Within DFT (r2SCAN), potassium lanthanum terbium sulfide (K3LaTb2S6) [C2/m] is found to have a largest spin moment on one atom of 5.944 μB and an energy of mixing from KTbS2 and KLaS2 in the R-3m structure of 5.884 meV/atom.

Within SCAN+rVV10, cesium barium manganese bromide (Cs2BaMnBr6) [P-3m1] is found to have a largest spin moment on one atom of 4.520 μB.

AcCuSeO6 [P312] was studied in mBEEF, where its largest spin moment on one atom equals 0.961 μB.

cesium copper aluminum fluoride (CsCuAlF6) [C2] (cell parameters taken from CsAgAlF6) was studied in v2-sregTM, where its largest spin moment on one atom equals 0.754 μB.

Within PBEsol+SOC, francium molybdenum copper iodide (Fr2MoCuI6) [Fm-3m] (pressurized to 0.5 GPa) (remark: not the ground state) is found to have a largest spin moment on one atom of 2.402 μB and a largest orbital moment on one atom, in size of 0.005 μB.

Cs2KMoBrF5 [I4mm] (ε_biax = -1.5% in the (001) plane) was studied in GAM, where its largest spin moment on one atom equals 2.630 μB, its energy relative to the unstrained cell equals 1.196 meV/atom and its mean in-plane stress, positive in tension equals -0.448 GPa.

Within OFR2, CoO [Cmc21] is found to have a largest spin moment on one atom of 2.209 μB. As measured, CoO (Fm-3m) has an ordered moment of 3.8 μB (for Co, bulk).

sodium manganese tin sulfide (Na2MnSnS4) [I-4] (+3% biaxial (001) strain at constant perpendicular cell length) was studied in PBE0, where its largest spin moment on one atom equals 4.492 μB.